cubic PtCuAl (F-43m), (1 1 0) surface plane, 10.2-Å-thick slab by vdW-DF-cx (remark: doubtful: it includes the strain energy of another functional's geometry) → γ_surf 1.47 J/m^2
tetragonal strontium hydride fluoride (SrHF) (P4/nmm), (1 0 0) surface plane, 14.3-Å-thick slab by HSE06 hybrid DFT → γ_surf 0.52 J/m^2
tetragonal Hf3MoRu2 (P4/mmm), (1 1 0) surface plane, 6.8-Å-thick slab by r2SCAN meta-GGA → γ_surf 2.54 J/m^2
rhombohedral AuIn2Sn2Sb (R-3m), (11-20) surface plane, 8.1-Å-thick slab by DFT (PBEsol) → γ_surf 0.47 J/m^2
CaC6 (R-3m), (10-10) surface, 3.7 Å film by HSE06 hybrid DFT (remark: doubtful: it includes the strain energy of another functional's geometry) → γ_surf 2.18 J/m^2
monoclinic Sr3Au2Ga4 (C2/m), (0 1 0) surface plane, 9.0-Å-thick slab by HSE06 hybrid DFT (remark: doubtful: it includes the strain energy of another functional's geometry) → γ_surf 0.86 J/m^2
AuCu3-type YbSn3, (1 1 1) surface plane, 5.3-Å-thick slab by SevenNet-l3i5 (machine-learned potential) → γ_surf 0.32 J/m^2
orthorhombic Cd2STe (Pmn21), (1 0 0) surface plane, 8.7-Å-thick slab by r2SCAN meta-GGA → γ_surf 0.31 J/m^2
rhombohedral IrCo3Ni (R3m), (11-20) surface plane, 5.1-Å-thick slab by r2SCAN meta-GGA → γ_surf 2.51 J/m^2
orthorhombic CsYbI3 (Pnma), (0 0 1) surface plane, 4.2-Å-thick slab by r2SCAN meta-GGA → γ_surf 0.22 J/m^2
tetragonal Mg4MnPd5 (P4/mmm), (1 1 0) surface plane, 4.3-Å-thick slab by HSE12s (remark: not the ground state; doubtful: it includes the strain energy of another functional's geometry) → γ_surf 1.12 J/m^2
monoclinic Cu5Sb (C2/m), (0 1 0) surface plane, 3.7-Å-thick slab by DFT-LDA → γ_surf 1.66 J/m^2
LaNiCu2 (P-1), (001) surface, 18.0 Å film by DFT (PBEsol) → γ_surf 1.33 J/m^2
Ti2MoPd (Fm-3m), (110) surface, 11.0 Å film by r2SCAN meta-GGA → γ_surf 2.35 J/m^2
paramontroseite VO2 (Pnma), (100) surface, 9.3 Å film by HSE06 hybrid DFT (remark: doubtful: it includes the strain energy of another functional's geometry) → γ_surf 0.57 J/m^2
orthorhombic BaBi2O6 (Fddd), (0 1 0) surface plane, 6.1-Å-thick slab by MACE-MPA-0 (machine-learned potential) → γ_surf 0.65 J/m^2
BSi2P (I-42d), (110) surface, 5.3 Å film by r²SCAN+D4 → γ_surf 2.02 J/m^2
monoclinic Cd2HgSe2Te (Cm), (0 1 0) surface plane, 4.4-Å-thick slab by PET-OMat-S (machine-learned potential) → γ_surf 0.14 J/m^2
hexagonal Sc2Co3Si (P63/mmc), (10-10) surface plane, 8.6-Å-thick slab by HSE06 hybrid DFT (remark: doubtful: it includes the strain energy of another functional's geometry) → γ_surf 0.90 J/m^2
tetragonal Ba4SrZn5 (P4/mmm), (1 0 1) surface plane, 11.6-Å-thick slab by DFT-LDA → γ_surf 1.05 J/m^2
tetragonal Ti2Ru3Ga (P4/mmm), (1 1 0) surface plane, 8.6-Å-thick slab by optPBE-vdW (remark: doubtful: it includes the strain energy of another functional's geometry) → γ_surf 2.35 J/m^2
tetragonal MgHf2Ni2 (P4/mbm), (1 0 0) surface plane, 3.6-Å-thick slab by HSE06 hybrid DFT (remark: doubtful: it includes the strain energy of another functional's geometry) → γ_surf 1.95 J/m^2
Heusler ScPd2Al (Fm-3m), (110) surface, 11.1 Å film by DFT (PBEsol) → γ_surf 1.44 J/m^2
monoclinic CaMn2Bi2 (P21/m), (0 1 0) surface plane, 6.1-Å-thick slab by SevenNet-l3i5 (machine-learned potential) (remark: not the ground state) → γ_surf 0.58 J/m^2
InAlNSb (P3m1), (11-20) surface, 3.9 Å film by TM (remark: doubtful: it includes the strain energy of another functional's geometry) → γ_surf 0.33 J/m^2
trigonal Ta4W2Mo3 (P-3m1), (10-10) surface plane, 11.7-Å-thick slab by r2SCAN meta-GGA → γ_surf 3.39 J/m^2
LaRuZn (P-62m), (10-10) surface, 18.0 Å film by r²SCAN+rVV10+SOC → γ_surf 1.33 J/m^2
orthorhombic tin monoxide (SnO) (P212121), (0 1 0) surface plane, 13.6-Å-thick slab by HSE06 hybrid DFT → γ_surf 0.47 J/m^2
hexagonal HfZrB4 (P6/mmm), (11-20) surface plane, 4.7-Å-thick slab by WC (remark: doubtful: it includes the strain energy of another functional's geometry) → γ_surf 3.69 J/m^2
Na3Ca2TaO6 (Fddd), (001) surface, 14.6 Å film by r2SCAN meta-GGA → γ_surf 1.11 J/m^2
orthorhombic Ti3Mo (Imma), (1 1 0) surface plane, 6.8-Å-thick slab by r2SCAN meta-GGA (remark: doubtful: it includes the strain energy of another functional's geometry) → γ_surf 2.07 J/m^2
rhombohedral CsAcS2 (R3m), (11-20) surface plane, 6.6-Å-thick slab by r2SCAN meta-GGA → γ_surf 0.64 J/m^2